reaction Rh(CH2CHCHCH2)(Cp)* + O* → Rh(cyclo[CCHCHCHCH])(CH2CHCHCH2)* + OH* on Rh(211) precovered with 7.9 O per nm², in-plane cell area 1.78 nm² by optB88-vdW//rev-vdW-DF2 (remark: the same calculation in rev-vdW-DF2 missed its lab check on clean surfaces' barriers; the layer rearranges into a higher form than its reference, and a lower one may exist; the barrier may be too high, as the path starts above the reactants' lowest state; the surface itself rearranges) => activation barrier from the separately adsorbed reactants 1.86 eV
the reaction CH3C(O)2CHC(CH2)O* + O* → CH3C(O)2CC(CH2)O* + OH* on Mo(111) by optB88-vdW//rev-vdW-DF2 (remark: the same calculation in rev-vdW-DF2 missed its lab check) => activation barrier from the separately adsorbed reactants 1.74 eV
reaction AlH2* + CuI* → AlH2I* + Cu* on Al/Cu-terminated θ-CuAl2(101) by RPBE//rev-vdW-DF2 => activation barrier from the separately adsorbed reactants 0.19 eV
reaction Ni(acac)2* + H* → Ni(acac)* + Hacac* on Ni/Si-terminated NiSi(111) precovered with 2.6 H per nm², 1.54 nm² cell, Hacac: acetylacetone (enol), acac: acetylacetonate by RPBE//rev-vdW-DF2 (remark: the layer rearranges into a higher form than its reference, and a lower one may exist; the barrier may be far too high, as the path may not begin at the reactant's lowest pose; only an estimate, as no saddle converged) => activation barrier from the separately adsorbed reactants 1.74 eV
reaction of adsorbed AlH3Cl with adsorbed ZrCl3 to adsorbed ZrHCl3 and adsorbed AlH2Cl on Al-terminated D0₂₃-ZrAl3(110) by optB88-vdW//rev-vdW-DF2 (remark: the same calculation in rev-vdW-DF2 missed its lab check) => activation barrier from the separately adsorbed reactants 0.12 eV
the reaction CH3NC(CH3)NCH2* + O* → CH3NC(CH3)NCH* + OH* on Cu(111) by r2SCAN+rVV10//rev-vdW-DF2 (remark: the same calculation in rev-vdW-DF2 missed its lab check) => activation barrier from the separately adsorbed reactants 0.94 eV
reaction Pt(MeCp)(CH3)3* + O* → Pt(CH3)3* + cyclo[C(CH3)(O)CHCHCHCH]* on Pt(111) by optB88-vdW//rev-vdW-DF2 (remark: the same calculation in rev-vdW-DF2 missed its lab check; only an estimate, as no saddle converged) => activation barrier from the separately adsorbed reactants 0.72 eV
reaction Ti(N(CH3)2)2Cl2* + H* → Ti(N(CH3)2)2Cl* + HCl* on Si-terminated C54-TiSi2(111) precovered with 13.9 H per nm², in-plane cell area 1.36 nm² by RPBE//rev-vdW-DF2 (remark: the surface itself rearranges; the barrier may be too high, as the path starts above the reactants' lowest state; the layer rearranges into a higher form than its reference, and a lower one may exist; may include a further rebuilding of the surface) => activation barrier from the separately adsorbed reactants 2.36 eV
the reaction Ni(Me-amd)2* + O* → Ni(CH3NC(CH3)NCH2)(Me-amd)* + OH* on Ni(111), Me-amd: N,N'-dimethylacetamidinate by optB88-vdW//rev-vdW-DF2 (remark: the same calculation in rev-vdW-DF2 missed its lab check; the barrier may be too low, as DFT didn't follow the whole path) => activation barrier from the separately adsorbed reactants 1.13 eV
the reaction Ni(C2H5)Cl* + H* → NiCl* + C2H6* on Al-terminated NiAl(100) by optB88-vdW//rev-vdW-DF2 (remark: the same calculation in rev-vdW-DF2 missed its lab check) => activation barrier from the separately adsorbed reactants 1.09 eV
SiH4* + Cl* → SiH3* + HCl* over Ir(111) at an Cl precoverage of 7.8 per nm², in-plane cell area 1.03 nm² by rev-vdW-DF2 (remark: this method missed its lab check on clean surfaces' barriers; a pose with a barely broken bond is lower; an adsorbed state may be short-lived; only a state on top of the layer, and a chemisorbed one may have been missed; it may split as it lands; the search may have missed a lower arrangement of the layer; only an estimate, as no saddle converged; the top lies below the separated reactants or products) => activation barrier from the separately adsorbed reactants -0.70 eV
step MoCl5* + SiCl3* → MoCl4* + SiCl4* on the Mo/Si-terminated (110) facet of tetragonal MoSi2 by r2SCAN+rVV10//rev-vdW-DF2 (remark: the same calculation in rev-vdW-DF2 missed its lab check) => activation barrier from the separately adsorbed reactants 0.78 eV
the reaction NH3* + F* → NH2* + HF* on Si-terminated HfSi(210) (axes b < c < a) by RPBE//rev-vdW-DF2 => activation barrier from the separately adsorbed reactants 2.10 eV
the reaction TiCl4* + H* → TiCl3* + HCl* on Si/Ti-terminated Ti5Si3(0001) by rev-vdW-DF2 (remark: this method missed its lab check; the program warned about an electronic state; a much lower path may exist; the path's real top is probably higher; only an estimate, as no saddle converged) => activation barrier from the separately adsorbed reactants 2.53 eV
surface step MoO2Br2* + SiCl3* → MoO2Br* + SiBrCl3* on the silicon-terminated (110) face of Mo5Si3 by r2SCAN+rVV10//rev-vdW-DF2 (remark: the same calculation in rev-vdW-DF2 missed its lab check; only an estimate, as no saddle converged) => activation barrier from the separately adsorbed reactants 1.48 eV
reaction ScCp2Cl* + SiCl3* → ScCp2* + SiCl4* on Sc/Si-terminated ScSi(010) (axes c < a < b) by rev-vdW-DF2 (remark: this method missed its lab check; the path's real top is probably higher; only an estimate, as no saddle converged; a reactant or product has no intact minimum) => activation barrier from the separately adsorbed reactants 1.65 eV